Computed values

C₂TiV₂(010) surface (Immm)
functional: PBEsol
WF: 4.10 eV

BiSmTe₃ (R3m)
functional: r2SCAN+rVV10
ρ: 6.99 g/cm^3
decomposition energy ΔE_d (compound minus competing phases): 41 meV per atom